First-principles data

At the r2SCAN+rVV10 level, the reaction Ge-Se + HBr → Ge-Br + H-Se of one molecule with one Ge-Se bond in vitreous GeSe₂ (at one 2.44 Å bond picked for a low product, with the attacked Ge bonded to 2 Se, and the leaving Se to 2 Ge at an angle of 94° to the bond, with the molecule beside it, before it reacts) (remark: a learned potential made the glass) shows an interatomic distance from the attacked Ge center to the leaving-group Se of 2.50 Å, a Ge(attacked)–Br(molecule) distance of 4.50 Å, a Br(molecule)–H(transferred) distance of 1.51 Å and a d(Se_leaving–H_transferred) of 2.01 Å.